DFT results

AM05 run on BiSbOS₂ (space group Cmc2₁, No. 36) (remark: doubtful: it includes the strain energy of another functional's geometry) finished: formation energy per atom = -0.5 eV atom⁻¹
hybrid DFT (HSE06) run on ZnTi₈Sb₂ (space group C2/m, No. 12) (remark: doubtful: it includes the strain energy of another functional's geometry) finished: formation energy per atom = -0.3 eV atom⁻¹
PBEsol+D3(BJ) run on ordered In₀.₂₅Al₀.₇₅P₀.₅Sb₀.₅ (space group Cmm2, No. 35) (remark: doubtful: it includes the strain energy of another functional's geometry) finished: formation energy per atom = -0.2 eV atom⁻¹
MS-PBEl run on Pd6InSb (space group I4/mmm) finished: formation energy per atom = -0.3 eV atom⁻¹
SCAN+rVV10 run on Co₅Cr₃ (space group Cmmm, No. 65) (remark: doubtful: it includes the strain energy of another functional's geometry) finished: formation energy per atom = 0.2 eV atom⁻¹
PET-MAD-S 1.6 (machine-learned potential) run on TaPdF₆ (space group C2/m, No. 12), freestanding sheet, 1-layer slab (remark: doubtful: it includes the strain energy of another functional's geometry) finished: formation energy per atom = -2.7 eV atom⁻¹
r2SCAN+D3(BJ) run on Be₄Si₄SbNAs₆ (space group P1, No. 1) (remark: doubtful: it includes the strain energy of another functional's geometry) finished: formation energy per atom = -0.2 eV atom⁻¹
DFT (r2SCAN) run on TaNbSbO7F (space group Amm2) finished: formation energy per atom = -2.6 eV atom⁻¹
DFT (LDA) run on InCo₂Ta (space group Fm3̄m, No. 225) (remark: doubtful: it includes the strain energy of another functional's geometry) finished: formation energy per atom = -0.1 eV atom⁻¹
DFT (r2SCAN) run on Ga₄IrCa (space group Pmma, No. 51) finished: formation energy per atom = -0.6 eV atom⁻¹
DFT (PBEsol) run on PtIrBaS₅O (space group P1, No. 1) finished: formation energy per atom = -0.7 eV atom⁻¹
GAM run on Ba2UCoO6 (space group Fm-3m) finished: formation energy per atom = -2.3 eV atom⁻¹
DFT (r2SCAN) run on ordered In₀.₈Al₀.₂P (space group I4̄m2, No. 119) finished: formation energy per atom = -0.4 eV atom⁻¹
DFT (r2SCAN) run on MgZr2Sn (space group I4/mmm) finished: formation energy per atom = -0.4 eV atom⁻¹
hybrid DFT (HSE06) run on SrSe₃ (space group P4̄2₁m, No. 113) finished: formation energy per atom = -1.1 eV atom⁻¹
DFT (PBEsol) run on IrCo₅Cr₂ (space group I4/mmm, No. 139) (remark: doubtful) finished: formation energy per atom = 0.0 eV atom⁻¹
SOGGA run on Ga₂Ba₃Si₄ (space group C2/m, No. 12) (remark: doubtful: it includes the strain energy of another functional's geometry) finished: formation energy per atom = -0.5 eV atom⁻¹
DFT (r2SCAN) run on Ni₂HfSi₂ (space group P4/nmm, No. 129) finished: formation energy per atom = -0.8 eV atom⁻¹
DFT (r2SCAN) run on ordered YIn₀.₂₅Ga₀.₇₅Al₂ (space group I4/mmm, No. 139) finished: formation energy per atom = -0.5 eV atom⁻¹
hybrid DFT (HSE06) run on ordered AgAlS₁.₅Te₀.₅ (space group C2, No. 5) finished: formation energy per atom = -0.8 eV atom⁻¹
DFT (PBEsol) run on SrBeSbH (space group P3m1) finished: formation energy per atom = -0.6 eV atom⁻¹
r2SCAN+SOC run on Cu₄Ag₅ (space group P3̄m1, No. 164) (remark: doubtful: it includes the strain energy of another functional's geometry) finished: formation energy per atom = 0.1 eV atom⁻¹
DFT (r2SCAN) run on BiNi₄Zr₃AsSb₂ (space group I222, No. 23) finished: formation energy per atom = -0.7 eV atom⁻¹
hybrid DFT (HSE06) run on ordered Hf₀.₅Ti₀.₅Si₀.₅Ge₀.₅O₄ (space group Imm2, No. 44) finished: formation energy per atom = -2.8 eV atom⁻¹
BLYP run on VTaGe (space group P4/nmm, No. 129) (remark: doubtful: it includes the strain energy of another functional's geometry) finished: formation energy per atom = -0.2 eV atom⁻¹
MACE-MPA-0 (machine-learned potential) run on Ni₅ZrSc₄ (space group P4/mmm, No. 123) finished: formation energy per atom = -0.5 eV atom⁻¹
hybrid DFT (HSE06) run on ordered LuMo₀.₅W₀.₅N₃ (space group R3, No. 146) finished: formation energy per atom = -0.9 eV atom⁻¹
N12 run on InCu₃Ag (space group P1̄, No. 2) (remark: doubtful: it includes the strain energy of another functional's geometry) finished: formation energy per atom = 0.0 eV atom⁻¹
PET-MAD-S 1.6+D3(BJ) (machine-learned potential) run on Mg4Te3S (space group Amm2) finished: formation energy per atom = -1.2 eV atom⁻¹
DFT (r2SCAN) run on Cu₅CoTi₆ (space group C2/m, No. 12) (remark: doubtful) finished: formation energy per atom = -0.1 eV atom⁻¹
DFT (PBEsol) run on BaGa2Ge2 (space group I4/mmm) finished: formation energy per atom = -0.4 eV atom⁻¹
mBEEF run on CaLaPTe (space group R3m) (remark: doubtful: it includes the strain energy of another functional's geometry) finished: formation energy per atom = -1.8 eV atom⁻¹